CdPtSr₂ (R3m) by HSE -> calculated band gap 0.00 eV
C₄H₆Se (C2/c) by DD-RSH-CAM -> calculated band gap 4.25 eV
ZnAg₂SiS₄ (Pc), external pressure of 1.5 GPa by HSE -> calculated band gap 3.04 eV; vs experimental value: ZnAg2SiS4 (monoclinic, Pc) at ambient pressure: band gap = 3.28 eV (direct)
Sb4Se4TeS (C2/m) by HSE -> calculated band gap 0.31 eV
ZrPt7 (Fm-3m) by HSE -> calculated band gap 0.00 eV
HfZrTiSnS8 (P2/m) by HSE -> calculated band gap 0.79 eV
Sc4NO3 (Pm-3m) by HSE -> calculated band gap 0.00 eV
AlGa₆AsSb₆ (R3m), external pressure of 1 GPa by r²SCAN -> calculated band gap 0.00 eV
C₅H₁₀N₂O₅ (C2/c), external pressure of 1.5 GPa by vdW-DF2 -> calculated band gap 4.65 eV
ordered GaSe₀.₇₅S₀.₂₅ (Cm), Cm chemical order, 44% hetero-pairs by HSE06+D3 -> calculated band gap 2.07 eV
Fe₃Ta (Fm-3m) by HSE -> calculated band gap 0.00 eV
AuIn₃Ag₁₂ (Fmm2) by GGA-PBEsol -> calculated band gap 0.00 eV